DFT results

non-crystalline In–Ga–Zn oxide with [In]:[Ga]:[Zn] = 1:3:6, Zn atom (bonded to 5 O at 1.97 to 2.15 Å), quenched, defect-free, sample ID 2 by LAK on r2SCAN geometries (remark: such values missed their lab check; a learned potential made the glass) => quadrupole coupling C_Q of ⁶⁷Zn 15.2 MHz
a-InGaZnO4 at a low density of 4.75 g/cm³, Zn atom (bonded to 4 O; 3.72 Å from the defect) at an O vacancy holding two H (charge 0; as two H on metals; the missing O was bonded to 2 In and 1 Zn; nearest metals In at 2.1 Å, In at 2.5 Å, Zn at 2.5 Å, Zn at 2.6 Å and Zn at 3.7 Å) by LAK on r2SCAN geometries (remark: such values missed their lab check; a learned potential made the glass) => quadrupole coupling C_Q of ⁶⁷Zn -16.5 MHz
non-crystalline In–Ga–Zn oxide with [In]:[Ga]:[Zn] = 1:1:2, Zn atom (neighbours O at 1.92, 1.97 and 2.04 Å; H at 1.67 Å; nearest metal In at 3.07 Å; 1.67 Å from the defect) at an O vacancy holding one H (charge -1; as H on metal; the missing O was bonded to 3 In and 1 Zn; nearest metals Zn at 1.9 Å, In at 2.2 Å, In at 2.6 Å, In at 3.1 Å and Zn at 3.7 Å) by r2SCAN (remark: such values missed their lab check; a learned potential made the glass; metals trap two of the electrons, and in HSE06 such forms are almost never as stable as charge +1; includes a lasting rearrangement of the glass) => quadrupole coupling C_Q of ⁶⁷Zn -15.5 MHz, field-gradient asymmetry η 0.20
amorphous In-Ga-Zn oxide (In:Ga:Zn = 2:1:2), Zn atom (bonded to 4 O at 1.91 to 1.99 Å), defect-free, quenched sample 1 by HSE06 on r2SCAN geometries (remark: such values missed their lab check; a learned potential made the glass) => quadrupole coupling C_Q of ⁶⁷Zn -10.5 MHz